Simulation summary

| compound | case | functional | remark | separation between the In under attack and the departing O [Å] | In(attacked)–N(molecule) distance [Å] | distance between the attacking molecule's nitrogen and the transferring hydrogen [Å] | distance d(O–H) between the leaving and transferred atoms [Å] |
|---|---|---|---|---|---|---|---|
| glassy In2O3 | reaction In-O + NH3 → In-NH2 + H-O of one molecule with one In-O bond, at one 2.24 Å bond picked as typical, with the attacked In bonded to 6 O, and the leaving O to 4 In at angles of 99°, 100° and 103° to the bond, with the molecule beside it, before it reacts | r2SCAN+rVV10 | a learned potential made the glass; other bonds change too | 2.13 | 2.93 | 1.07 | 2.81 |